Within r²SCAN with HSE06 band edges, a nitrogen dopant on an oxygen site in Ga2O4Sr in P21, #4 (site 2a at 0.43 0.17 0.26) is found to have a no. of unpaired e⁻ (charge +1) of 2, a no. of unpaired e⁻ (charge 0) of 1 and a no. of unpaired e⁻ (charge -1) of 0.00.

Within r²SCAN with HSE06 band edges, a nitrogen dopant on a sulfur site in chalcopyrite CuGaS2 in I-42d, #122 (remark: further charges may be stable) is found to have a no. of unpaired e⁻ (charge 0) of 1 and a no. of unpaired e⁻ (charge -1) of 0.00.

A zinc antisite on the tin site in O5Sn2Zn in Cmcm, #63 was studied in r²SCAN with HSE06 band edges (remark: further charges may be stable), where its no. of unpaired e⁻ (charge 0) equals 0.00, its no. of unpaired e⁻ (charge -1) equals 1 and its no. of unpaired e⁻ (charge -2) equals 0.00.

Ba vacancy in Ba4PtTi2O10 in Cmce (site 8f at 0 0.23 0.1) was studied in r²SCAN with HSE06 band edges (remark: further charges may be stable), where its no. of unpaired e⁻ (charge -1) equals 1 and its no. of unpaired e⁻ (charge -2) equals 0.00.

Within r²SCAN with HSE06 band edges, a cadmium vacancy in AgAlCd2O4 in I-42m, #121 (remark: further charges may be stable) is found to have a no. of unpaired e⁻ (charge -1) of 1 and a no. of unpaired e⁻ (charge -2) of 0.00.

Within r²SCAN with HSE06 band edges, nitrogen on a lattice site in open-framework Si (Si24) (site 8f at 0 0.03 0.09) is found to have a no. of unpaired e⁻ (charge +1) of 0.00, a no. of unpaired e⁻ (charge 0) of 1 and a no. of unpaired e⁻ (charge -1) of 0.00.

Within r²SCAN with HSE06 band edges, a fluorine vacancy in cubic perovskite F3KMg is found to have a no. of unpaired e⁻ (charge +1) of 0.00, a no. of unpaired e⁻ (charge 0) of 1 and a no. of unpaired e⁻ (charge -1) of 0.00.

Within r²SCAN+rVV10 with HSE06 band edges, an aluminum dopant on a zinc site in Mg2Te3Zn in Cc, #9 is found to have a no. of unpaired e⁻ (charge +1) of 0.00, a no. of unpaired e⁻ (charge 0) of 1 and a no. of unpaired e⁻ (charge -1) of 0.00.

Within r²SCAN with HSE06 band edges, an arsenic dopant on a silicon site in GeP4SiZn2 in I-4, #82 is found to have a no. of unpaired e⁻ (charge +1) of 0.00, a no. of unpaired e⁻ (charge 0) of 1 and a no. of unpaired e⁻ (charge -1) of 0.00.

A zinc vacancy in defect chalcopyrite Ga2S4Zn was studied in r²SCAN with HSE06 band edges (remark: further charges may be stable), where its no. of unpaired e⁻ (charge -2) equals 0.00.

Within r²SCAN with HSE06 band edges, a nitrogen dopant on an oxygen site in maricite-type AgMgO4V (site 8d at 0.11 0.55 0.68) is found to have a no. of unpaired e⁻ (charge +1) of 2, a no. of unpaired e⁻ (charge 0) of 1 and a no. of unpaired e⁻ (charge -1) of 0.00.

A tin antisite on the niobium site in foordite Nb2O6Sn was studied in r²SCAN with HSE06 band edges (remark: further charges may be stable), where its no. of unpaired e⁻ (charge 0) equals 1 and its no. of unpaired e⁻ (charge -1) equals 0.00.